Calculated properties

## KTlGeS3 (C2/m)
r2SCAN+rVV10 results
net magnetization: 0.00 μB/atom

## Os4ThB4 (P42/n, No. 86)
r2SCAN results
average volume per atom: 12.8 Å3/atom

## orthorhombic perovskite InPrO3
G0W0 from r2SCAN results
remark: 4f levels left out
minimum vertical gap from one-shot GW before the excitonic correction: 4.69 eV

## MoMgLa2O6 (P-1, No. 2)
r2SCAN+U results
maximum atomic magnetic moment μ_max: 1.07 Bohr magnetons
μ_0M_s: 0.00 T
energy of the lowest non-ferromagnetic order relative to the ferromagnetic state: -6 meV per magnetic atom